AlSi12C12NH in P-3m1, no. 164; HSE06; calculated band gap: 1.23 eV